DFT results

LaSbTe, (100) film, about 9 Å thick (on the ordered crystal's own axes); PBEsol; ionization potential 4.36 eV
Mn3Fe2RuAs3 (space group Amm2, orthorhombic); SevenNet-l3i5 (machine-learned potential); shear modulus (Hill average) 60.16 GPa; Young's modulus (Hill average) 161.4 GPa; highest zone-centre vibration of the computed cell 318.4 cm⁻¹